First-principles data

crystal & symmetry & system & theory & shortest Au–Au bond length at peak stress among bonds present in the unstrained crystal [angstrom] & length of the longest original Au–Au bond at the stress maximum [angstrom] \\
\hline
gold & Fm$\bar{3}$m, #225 & sheared along [1$\bar{1}$0] on (110), cell otherwise free to relax & DFT-r2SCAN & 2.86 & 3.06 \\